* gaseous Fe(CO)4(PMe3), name: tetracarbonyl(trimethylphosphine)iron: ωB97X-D3(BJ) q_Hirshfeld(Fe) -0.13 e, Hirshfeld q_min(CO ligand) -0.08 e, maximum Hirshfeld partial charge among the CO ligands 0.00 e, net Hirshfeld charge on the coordinated trimethylphosphine 0.36 e
* gaseous Fe(CO)5⁻, doublet, in loosely held pieces, anion of: pentacarbonyliron: ωB97X-D3(BJ) q_Hirshfeld(Fe) -0.16 e, Hirshfeld atomic spin population of iron 0.82